Simulation summary

Cr2TiTa2C5 in No. 160, Ti-site vanadium, substituted fraction x = 1/4 by r²SCAN (remark: not the ground state; doubtful: two programs disagree under PBEsol) -> net spin moment of the cell 18.58 μB
AgNi5Te8 in No. 119, neutral Te vacancy defect (next to 1 Ag and 3 Ni), cell size N_atoms = 28 by PBEsol -> density of states within about 0.4 eV of the Fermi level 0.592 states/eV per atom
Pd3Zn2Al2 in No. 166 by r²SCAN -> density of states within about 0.2 eV of the Fermi level 0.242 states/eV per atom
HfTiS2Se2 in No. 10, isolated sheet, number of layers: 2 by rev-vdW-DF2 -> calculated band gap 0.00 eV
CsSrF3 in Pm-3m, O substituting for F, 1 in 21 by r2SCAN+D4 -> net spin moment of the cell 1 μB, largest spin moment on one atom 0.927 μB
ZrSn2SSe5 in Cm by r2SCAN+rVV10 (remark: doubtful: it includes the strain energy of another functional's geometry) -> energy of formation -0.81 eV/atom
Sc2Au3Ag(110) slab in No. 99, slab thickness = 9.9 Å by HSE06 -> work function 4.20 eV
Au4Al in Cmmm, (010) surface, 9.7 Å film by HSE06 -> density of states within about 0.2 eV of the Fermi level 0.282 states/eV per atom
YGe(001) slab in No. 141, slab thickness = 16.0 Å by HSE06 -> work function 2.55 eV
La3Zn2(101) slab in No. 139, slab thickness = 11.0 Å by r2SCAN+rVV10 -> work function 3.29 eV
MoPt3Cu2(101) slab in No. 123, slab thickness = 10.7 Å by PBEsol (remark: doubtful: the cell, or its vacuum, may be too small for this result) -> surface energy 2.41 J/m2
beta-iron disilicide, Fe-site Ir (site 1 of 2), substituted fraction x = 1/8 by AM05 (remark: doubtful: it includes the strain energy of another functional's geometry) -> substitution energy 0.47 eV
Ru4Co4Au in No. 139 by PBEsol -> density 12.51 g/cm³, mean distance to the nearest neighbour 2.502 Å, lattice constant a 7.839 Å, lattice constant c 3.616 Å, mean distance from Au to its 12 nearest neighbours 2.657 Å, mean distance from Co to its 12 nearest neighbours 2.601 Å
Cu4P4As7N in No. 1 by PET-MAD-S 1.6 (machine-learned potential) -> transverse speed of sound in a polycrystal 2.599 km/s, elastic Debye temperature 327.6 K
Sc2MnTeO8 in No. 65 by PBEsol0 -> calculated widest gap near the Fermi level 3.131 eV, calculated gap between filled and empty levels 3.131 eV, largest spin moment on one atom 2.729 μB
CdSiSb2, (110) film, about 9 Å thick (on the ordered crystal's own axes) by r²SCAN -> ionization energy 4.83 eV